Calculated properties

| formula | system | theory | remark | adsorption energy relative to the isolated gas-phase atom (positive = exothermic) [eV] |
|---|---|---|---|---|
| single Pd adatom supported on a MoTe2 monolayer sheet | unreacted with the surface | GGA-PBEsol | the same calculation in r2SCAN+rVV10 missed its lab check | 2.95 |
| isolated Sb atom on 2×1-reconstructed Si(100) with each dimer atom capped by one H | unreacted with the surface | GGA-PBEsol | the same calculation in r2SCAN+rVV10 missed its lab check; rests on an intact structure that is metastable against reacting with the surface | 0.86 |